First-principles data

We ran r2SCAN+rVV10 on Dy2PrCs3S6 (C2/m, No. 12) and found that its mean atomic volume is 29 A^3/atom.

When IrRb3O2 (Pnnm, No. 58) is calculated with r2SCAN+rVV10, the cohesive energy including spin-orbit coupling is 3.51 eV/atom.

When Ni4LaBaSi2 (P-6m2, No. 187) is calculated with DFT-r2SCAN, the bare plasma frequency ω_pl is 5.00 eV, the v_F,rms is 5.32 ×10⁵ m/s, the interconnect figure of merit ρλ is 11.3 ×10⁻¹⁶ Ω m², the min. plasma freq. is 1.81 eV, the max. plasma freq. is 5.99 eV and the resistivity–mean free path product along the best axis is 7.95 ×10⁻¹⁶ Ω m².

When Ir2SnSb (Pmc21) is calculated with DFT-r2SCAN, the ⟨ε_2^inter⟩ (800–2500 nm) is 26.

When alpha-VBiPb2O6 is calculated with r2SCAN+rVV10, the Bi 6p PDOS per atom integrated over occupied states is 1.3, the centroid of the occupied Bi 6p PDOS (E_VBM = 0) is -3.62 eV, the V 3d PDOS per atom integrated over occupied states is 3.0, the centroid of the occupied V 3d PDOS (E_VBM = 0) is -3.59 eV, the O 2p PDOS per atom integrated over occupied states is 4.9 and the centroid of the occupied O 2p PDOS (E_VBM = 0) is -2.62 eV.

When OsMnTl2O6 (Fm-3m, No. 225) is calculated with DFT-HSE06, the theoretical minimum direct band gap is 0.69 eV.

When SnPmCsS3 (P2_1/m, No. 11) is calculated with r2SCAN+rVV10, the S 3p PDOS per atom integrated over occupied states is 4.8 and the centroid of the occupied S 3p PDOS (E_VBM = 0) is -2.41 eV.

We ran DFT-r2SCAN on LiThPdGe2 (I-4m2) and found that its free-carrier plasma energy without interband screening is 3.70 eV, its minimum unscreened plasma energy over polarizations is 3.43 eV, its lowest plasmon excitation energy is 15.60 eV, its α_s (opaque sample) is 49 %, its visible transmittance T_vis at a film thickness of 10 nm is 27 % and its bandwidth of hyperbolic dispersion is 0.00 eV.

When IrZr2Sc (Immm, No. 71) is calculated with DFT-r2SCAN, the bare plasma frequency ω_pl is 4.27 eV, the v_F,rms is 4.30 ×10⁵ m/s, the interconnect figure of merit ρλ is 12.7 ×10⁻¹⁶ Ω m², the min. plasma freq. is 3.37 eV, the max. plasma freq. is 5.43 eV and the resistivity–mean free path product along the best axis is 8.33 ×10⁻¹⁶ Ω m².

When lead chlorobromide (R-3m, No. 166) is calculated with r2SCAN+rVV10, the mean atoms-in-molecules (AIM) basin volume for Pb is 25.1 Å³, the mean atoms-in-molecules (AIM) basin volume for Br is 39.1 Å³ and the mean atoms-in-molecules (AIM) basin volume for Cl is 33.1 Å³.

When Bi3Rh2Ca3 (Cmcm, No. 63) is calculated with r2SCAN+rVV10, the 400–700 nm absorption cross section per volume of a sphere in water in the small-particle limit is 19 μm²/μm³ and the 700–1350 nm absorption cross section per volume of a sphere in water in the small-particle limit is 7.8 μm²/μm³.

When Zn5Au2Pd2 (P-1, No. 2) is calculated with DFT-r2SCAN, the free-carrier plasma energy without interband screening is 6.65 eV, the minimum unscreened plasma energy over polarizations is 6.40 eV, the localised surface plasmon Q factor (−ε_1/ε_2) for 633 nm light is 1.2, the α_s (opaque sample) is 27 %, the visible transmittance T_vis at a film thickness of 10 nm is 36 % and the bandwidth of hyperbolic dispersion is 0.00 eV.

When Ir3YRa4O12 (R-3m, No. 166) is calculated with DFT-r2SCAN, the average QTAIM charge of Ra is 1.65 e, the average QTAIM charge of Y is 2.19 e, the average QTAIM charge of Ir is 1.73 e and the average QTAIM charge of O is -1.17 e.

We ran DFT-r2SCAN on In2CuNi3Zr2 (P3m1, No. 156) and found that its shear modulus μ is 57.5 GPa, its Young's modulus E is 152 GPa, its Poisson's ratio ν is 0.32, its density is 8.40 g cm⁻³, its bulk modulus B is 143 GPa and its universal elastic anisotropy (A_U) is 0.09.

We ran DFT-r2SCAN on In2Zn2MgSr (P-3m1, No. 164) and found that its interband imaginary permittivity ε″ at 3 eV is 11 and its interband imaginary permittivity ε″ at 5 eV is 4.4.

We ran r2SCAN+U on PuAcYO6 (P-31c, No. 163) and found that its ΔH_f is -3.3 eV/atom.